DFT results

DFT (PBEsol) gives Au2Ag6Sb (Immm, No. 71) a theoretical energy band gap of 0.00 eV.
TM predicts that Cu7AuIn (Imm2, No. 44) has a theoretical energy band gap of 0.00 eV.
DFT (r2SCAN) gives TiNiZn5 (P4/mmm) (+2.4% biaxial strain in the (001) plane, other dimensions held) a theoretical energy band gap of 0.00 eV.
hybrid DFT (HSE06) predicts that TiRu6Si5 (Cmmm, No. 65) has a theoretical energy band gap of 0.00 eV.
DSH gives Ca3P2 (P63/mmc, No. 194) a theoretical energy band gap of 2.60 eV.
hybrid DFT (HSE06) predicts that Nb4GaC2 (R-3m, No. 166) has a theoretical energy band gap of 0.00 eV.
SCAN0 predicts that CaHfSe3 (Amm2, No. 38) has a theoretical energy band gap of 1.57 eV.
hybrid DFT (HSE06) predicts that Ba2RuN2 (I4/mmm, No. 139) has a theoretical energy band gap of 0.30 eV.
PBEsol+DMFT predicts that MgMnTeO6 (P312, No. 149) (at 8 GPa) (remark: not the ground state) has a theoretical energy band gap of 2.65 eV.
DFT (r2SCAN) predicts that MoFe3 (Pm-3m, No. 221) (remark: doubtful) has a theoretical energy band gap of 0.00 eV.
TASK gives C11H15CuCl2N2O2 (P1, No. 1) (on the lattice of C11H15AuCl2N2O2) a theoretical energy band gap of 0.76 eV.
HSE06+D3(BJ) predicts that C3H6N8 (P-1, No. 2) (at 1.5 GPa) has a theoretical energy band gap of 5.22 eV.
When Cr3C2 (Pnma) at ambient pressure is measured, the band gap is 0 eV (metallic, no gap). OFR2 gives tongbaite (Cr3C2) (at 3 GPa) a theoretical energy band gap of 0.00 eV.
hybrid DFT (HSE06) predicts that Ag2InGaO4 (P-31m, No. 162) has a theoretical energy band gap of 1.81 eV.
hybrid DFT (HSE06) predicts that ScAuIn5 (P4/mmm, No. 123) (-2% uniaxial strain along [001]) has a theoretical energy band gap of 0.00 eV.
DFT (PBEsol) gives Pb2SnZr3O9 (P4/mmm, No. 123) a theoretical energy band gap of 2.07 eV.
DFT (LDA) gives Sr4N2FBr (R-3m, No. 166) a theoretical energy band gap of 1.46 eV.
hybrid DFT (HSE06) predicts that Pb3SnTe4 (C2/m, No. 12) (+0.5% biaxial strain in the (001) plane) has a theoretical energy band gap of 0.90 eV.
DFT (PBEsol) predicts that Ir3Fe3Pd (Cmcm, No. 63) (at 3 GPa) has a theoretical energy band gap of 0.00 eV.
PBEsol+DMFT predicts that C10H24Cu2N4O8 (P-1, No. 2) (at 4 GPa) (remark: not the ground state) has a theoretical energy band gap of 1.68 eV.
GAM predicts that Ba4Zr3O10 (I4/mmm, No. 139) (at 8 GPa) has a theoretical energy band gap of 3.37 eV.
DSH predicts that Sc2Si4O11 (P-1) (+0.8% uniaxial strain along [100]) has a theoretical energy band gap of 8.44 eV.
HISS predicts that SnBiAs2 (R3m, No. 160) has a theoretical energy band gap of 0.00 eV.
WC predicts that PbRu2S6 (P-31m, No. 162) has a theoretical energy band gap of 0.00 eV.
DFT (PBEsol) predicts that Gd6CoTe2 (P-62m, No. 189) (-3% uniaxial strain along [0001], other dimensions held) has a theoretical energy band gap of 0.00 eV.
PBEsol+DMFT predicts that BeFe2Si (Fm-3m, No. 225) has a theoretical energy band gap of 0.00 eV.
PBEsol+D3(BJ) predicts that C4H8N2O2Se (P-1) (+1% biaxial strain in the (010) plane) has a theoretical energy band gap of 2.38 eV.
HSE06+D3 gives n-decane (C10H22) (at 1 GPa) a theoretical energy band gap of 8.23 eV.
In experiments on unstrained Lu2O3 (Ia-3), the band gap is 5.5 eV. hybrid DFT (HSE06) gives Lu2O3 (Cmcm, No. 63) (-3% biaxial strain in the (010) plane) a theoretical energy band gap of 3.88 eV.
revPBE0 gives RbKAg2Cl6 (P-1, No. 2) (at 8 GPa) a theoretical energy band gap of 0.58 eV.
hybrid DFT (HSE06) predicts that Ni5CuGe2 (R-3m, No. 166) has a theoretical energy band gap of 0.00 eV.
OFR2 gives Zr2S (P63/mmc, No. 194) (at 10 GPa) a theoretical energy band gap of 0.00 eV.